First-principles data

formula	symmetry	theory	result
Mg3ZrPd4	P4/mmm	r²SCAN	reflectance (450 nm) 51 %; reflectance (550 nm) 57 %; reflectance (633 nm) 64 %; reflectance (650 nm) 66 %
YSc3B4O12	P-1, no. 2	r²SCAN	mean electron effective mass 1.90 electron masses
LiSrPdF6	C2	r²SCAN	mean electron effective mass 11.00 electron masses
BeCd4S5	I-4, no. 82	r²SCAN	field gradient Vzz (Cd) 3.28 ×10²¹ V/m²; field gradient's asymmetry (Cd) 0.60; field gradient Vzz (Be) 0.012 ×10²¹ V/m²; field gradient's asymmetry (Be) 0.00; quadrupole coupling size (Be) 0.015 MHz; highest NQR line (Be) 0.008 MHz
RaICl	Pnma, no. 62	r2SCAN+rVV10	theoretical band gap 4.3 eV
ZrNi4B	P6/mmm	r²SCAN	reflectance (450 nm) 58 %; reflectance (550 nm) 63 %; reflectance (633 nm) 64 %; reflectance (650 nm) 64 %
Ni12Cr3Ti	P4/mmm, no. 123	r²SCAN	states at the Fermi level 0.83 per eV per atom
C12H16Cu2N8	Fdd2, no. 43	r2SCAN+rVV10 shifted to the HSE06 gap	onset of direct absorption at 1 per μm 4.33 eV; theoretical onset above band gap 0.07 eV; onset of direct absorption at 10 per μm 5.26 eV; direct absorption at 589 nm 0.00 per μm; efficiency of an ideal solar cell 0.5 μm thick by direct absorption 0.0 %
InFeV6	Pm-3, no. 200	r²SCAN	electrons per atom (filled shells, V 3d) 4.0; band centre from the Fermi level (filled shells, V 3d) -1.63 eV; electrons per atom (filled shells, Fe 3d) 6.7; band centre from the Fermi level (filled shells, Fe 3d) -2.63 eV; electrons per atom (filled shells, In 5s) 1.2; band centre from the Fermi level (filled shells, In 5s) -7.03 eV
TcNiBa2O6	R-3m, no. 166	r2SCAN+U	Curie temperature 101 K; mean field temperature 184 K; Curie Weiss temperature 76 K; magnon bandwidth 198 meV; spin wave stiffness 137 meV Å²; exchange stiffness 1.2 pJ/m
SnCuLu	P6_3mc, no. 186	r²SCAN	formation energy -0.6 eV per atom
C8H6O4	P21/c	r2SCAN+rVV10	energy above hull 347 meV/atom; cohesive energy 5.14 eV/atom; density 1.69 g/cm³
Ga2CaS4	Cccm, no. 66	r²SCAN	elastic constant (C44) 13.7 GPa; elastic constant (C55) 25.1 GPa; elastic constant (C66) 28.6 GPa
IrNaRb2Cl6	P-3m1, no. 164	r2SCAN+rVV10	elastic constant (C11) 37.1 GPa; elastic constant (C12) 10.9 GPa; elastic constant (C13) 2.9 GPa; elastic constant (C33) 21.9 GPa; elastic constant (C44) 2.7 GPa; elastic constant (C14) 1.6 GPa
TiMnMg14O16	Pmmm, no. 47	r2SCAN+U	mean Bader charge (Mg) 1.74 e; mean Bader charge (Mn) 1.46 e; mean Bader charge (Ti) 1.52 e; mean Bader charge (O) -1.71 e
LaFeO4	P-1, no. 2	r2SCAN+U	elastic constant (C11) 162 GPa; elastic constant (C12) 85.5 GPa; elastic constant (C13) 86.8 GPa; elastic constant (C22) 183 GPa; elastic constant (C23) 76.4 GPa; elastic constant (C33) 205 GPa